When a silicon vacancy close to the Si(001)/Al<sub>2</sub>O<sub>3</sub> interface (8.6 Å into the Si from interface 2, the lower (001) face of Si against Al2O3, at a site bonded to 4 Si) is calculated with HSE06 (remark: one site in one model; a broken-symmetry spin state; this method missed its lab check), the E(+1/0) − E<sub>V</sub>, with E<sub>V</sub> of Si is 0.17 eV, the E<sub>CBM</sub>(Si) − ε(+1/0) is 0.96 eV, the (+1/0) charge transition level above the a-Al<sub>2</sub>O<sub>3</sub> VBM is 3.57 eV, the trap depth below the conduction band of amorphous Al<sub>2</sub>O<sub>3</sub>, +1/0 transition is 1.87 eV, the E(0/-1) − E<sub>V</sub>, with E<sub>V</sub> of Si is 0.69 eV and the E<sub>CBM</sub>(Si) − ε(0/-1) is 0.44 eV.